First-principles data

At the r2SCAN+rVV10//rev-vdW-DF2 level, CH₃CH(CH₃)NCHCNC(CH₃)CH₃/NiSi₂(111) (Si-terminated) (remark: the same calculation in rev-vdW-DF2 missed its lab check) shows a formation energy referenced to gas-phase CH₄, NH₃ and H₂ of 7.95 eV.